Simulation summary

At the r²SCAN level, trigonal NbVP2 (P3m1, no. 156) (at 6 GPa) shows a mean density of states in a window of roughly ±0.2 eV centred on E_F of 0.648 states/eV per atom. At the GGA-PBE level, A15 GaMo3 ((001) plane strained biaxially by -2%) shows a mean density of states in a window of roughly ±0.2 eV centred on E_F of 0.445 states/eV per atom, an elastic strain energy of 20.02 meV/atom and a mean biaxial stress (tension positive) of -10.60 GPa. At the DFT-LDA level, CoNi2Ge6 (I4/mmm) (+1% biaxial strain in the (001) plane) shows a mean density of states in a window of roughly ±0.2 eV centred on E_F of 0.348 states/eV per atom, an elastic strain energy of 1.548 meV/atom and a mean biaxial stress (tension positive) of 1.662 GPa. At the DFT-LDA level, NbMo3 (P2/m) shows a mean density of states in a window of roughly ±0.2 eV centred on E_F of 0.501 states/eV per atom and a ⟨v_F⟩ of 6.970 10⁵ m/s. According to GGA-PBEsol, cubic Mn2CoFe (Fm-3m, no. 225) has a mean density of states in a window of roughly ±0.2 eV centred on E_F of 0.989 states/eV per atom, a ⟨v_F⟩ of 2.676 10⁵ m/s, a spin polarisation near the Fermi level of 76.04 % and a largest local magnetic moment (spin contribution) of 2.275 μB. At the r²SCAN level, ScAuGe (P63mc) (remark: doubtful: the average over energy may be far from the value at the Fermi level itself, and can even change the other way) shows a mean density of states in a window of roughly ±0.2 eV centred on E_F of 0.308 states/eV per atom. At the GGA-PBE level, MgHfBi2 (R-3m) shows a mean density of states in a window of roughly ±0.2 eV centred on E_F of 0.361 states/eV per atom and a ⟨v_F⟩ of 5.563 10⁵ m/s. According to r2SCAN+rVV10, cubic tellurium (Pm-3m, no. 221) has a mean density of states in a window of roughly ±0.2 eV centred on E_F of 0.555 states/eV per atom and a ⟨v_F⟩ of 15.83 10⁵ m/s. At the r²SCAN level, tetragonal Ni6SbS2 (I4mm, no. 107) shows a mean density of states in a window of roughly ±0.2 eV centred on E_F of 0.721 states/eV per atom. According to GGA-PBE, SrCaRu2O6 (I-42m) has a mean density of states in a window of roughly ±0.2 eV centred on E_F of 0.522 states/eV per atom, a spin polarisation near the Fermi level of -29.48 % and a largest local magnetic moment (spin contribution) of 1.205 μB. According to GGA-PBEsol, Ag (Fm-3m) (-1.5% uniaxial strain along [110]) has a mean density of states in a window of roughly ±0.2 eV centred on E_F of 0.262 states/eV per atom, a ⟨v_F⟩ of 14.16 10⁵ m/s, an elastic strain energy of 1.014 meV/atom and a uniaxial stress (tension positive) of -1.609 GPa. According to GGA-PBE, a two-dimensional (2D) nanosheet of Ga3Au3Se4Te2 (fixed In3Ga3Se4Te2 cell) has a mean density of states in a window of roughly ±0.2 eV centred on E_F of 0.354 states/eV per atom. According to DFT-LDA, TiSi2C3 (P3m1) (at 20 GPa) has a mean density of states in a window of roughly ±0.2 eV centred on E_F of 0.306 states/eV per atom. According to r²SCAN, tetragonal AlZn4Sr5 (P4/mmm, no. 123) has a mean density of states in a window of roughly ±0.2 eV centred on E_F of 0.638 states/eV per atom. At the LAK level, trigonal Ta2VC3 (P-3m1, no. 164) shows a mean density of states in a window of roughly ±0.2 eV centred on E_F of 0.385 states/eV per atom. According to GGA-PBE, trigonal CoMnSeTe (P3m1, no. 156) (remark: doubtful) has a mean density of states in a window of roughly ±0.2 eV centred on E_F of 0.792 states/eV per atom, a ⟨v_F⟩ of 3.129 10⁵ m/s, a spin polarisation near the Fermi level of 5.02 % and a largest local magnetic moment (spin contribution) of 3.733 μB. According to GGA-PBEsol, GaBAsSb (Pmm2) (remark: doubtful) has a mean density of states in a window of roughly ±0.2 eV centred on E_F of 0.064 states/eV per atom. According to r2SCAN+rVV10, cubic MnLiCs2F6 (Fm-3m, no. 225) has a mean density of states in a window of roughly ±0.2 eV centred on E_F of 0.481 states/eV per atom, a spin polarisation near the Fermi level of 100 % and a largest local magnetic moment (spin contribution) of 3.760 μB. At the GGA-PBEsol level, hexagonal BaSb2 (P6/mmm, no. 191) shows a mean density of states in a window of roughly ±0.2 eV centred on E_F of 0.549 states/eV per atom and a ⟨v_F⟩ of 5.267 10⁵ m/s. At the PW91 level, AgCuNiSn (F-43m) (+1.5% biaxial strain in the (001) plane, other dimensions held) shows a mean density of states in a window of roughly ±0.2 eV centred on E_F of 0.431 states/eV per atom, a ⟨v_F⟩ of 7.784 10⁵ m/s, an elastic strain energy of 4.834 meV/atom and a mean biaxial stress (tension positive) of 3.257 GPa. According to r²SCAN, NiCu3 (I4/mmm) has a mean density of states in a window of roughly ±0.2 eV centred on E_F of 0.422 states/eV per atom and a ⟨v_F⟩ of 6.054 10⁵ m/s. According to GGA-PBEsol, monoclinic Al5CuCo (Cm, no. 8) ((010) plane strained biaxially by +0.5%) has a mean density of states in a window of roughly ±0.2 eV centred on E_F of 0.445 states/eV per atom, an elastic strain energy of 0.167 meV/atom and a mean biaxial stress (tension positive) of 0.647 GPa. At the r²SCAN level, rhombohedral GeHfCSn (R3m, no. 160) shows a mean density of states in a window of roughly ±0.2 eV centred on E_F of 0.417 states/eV per atom. At the r²SCAN level, trigonal Ti3LiS6 (P-3m1, no. 164) ((0001) plane strained biaxially by +2%) shows a mean density of states in a window of roughly ±0.2 eV centred on E_F of 0.408 states/eV per atom. According to DFT-LDA, rhombohedral GeSb2S4 (R-3m, no. 166) has a mean density of states in a window of roughly ±0.2 eV centred on E_F of 0.386 states/eV per atom. At the GGA-PBE level, Ta3Sn (Pm-3n) shows a mean density of states in a window of roughly ±0.2 eV centred on E_F of 1.132 states/eV per atom. According to GGA-PBE, hexagonal W2GeSi (P-6m2, no. 187) has a mean density of states in a window of roughly ±0.2 eV centred on E_F of 0.322 states/eV per atom and a ⟨v_F⟩ of 4.688 10⁵ m/s. At the AM05 level, trigonal AsAlN2 (P3m1, no. 156) (fixed InAlN2 cell) shows a mean density of states in a window of roughly ±0.2 eV centred on E_F of 0.187 states/eV per atom. According to RPBE, tetragonal CuIr2 (I4/mmm, no. 139) has a mean density of states in a window of roughly ±0.2 eV centred on E_F of 1.009 states/eV per atom and a ⟨v_F⟩ of 3.574 10⁵ m/s. At the SCAN level, hexagonal tin (P63/mmc, no. 194) (remark: doubtful) shows a mean density of states in a window of roughly ±0.2 eV centred on E_F of 0.059 states/eV per atom. At the WC level, cubic MgSr (Pm-3m, no. 221) (at 1 GPa) shows a mean density of states in a window of roughly ±0.2 eV centred on E_F of 0.868 states/eV per atom and a ⟨v_F⟩ of 4.657 10⁵ m/s. At the GGA-PBE level, B2 nickel monoaluminide (Pm-3m, no. 221) shows a mean density of states in a window of roughly ±0.2 eV centred on E_F of 0.418 states/eV per atom and a ⟨v_F⟩ of 7.288 10⁵ m/s.